Mn_In in bixbyite indium oxide (indium site with C2 site symmetry, charge +1, 3 unpaired electrons) was studied in DFT-r2SCAN, where its d(Mn–O) for the 2 closest O atoms equals 1.94 angstrom, its Mn–O stretching force constant for the 2 nearest O neighbors equals 4.4 eV/Å², its manganese–oxygen separation for the 3rd to 4th closest neighbouring oxygen atoms equals 1.98 angstrom, its Mn–O stretching force constant for the 3rd to 4th nearest O atoms equals 2.4 eV/Å², its interatomic distance r between Mn and its 5th–6th closest O atoms equals 2.01 angstrom and its Mn–O stretching force constant for the 5th to 6th nearest O atoms equals 2.3 eV/Å².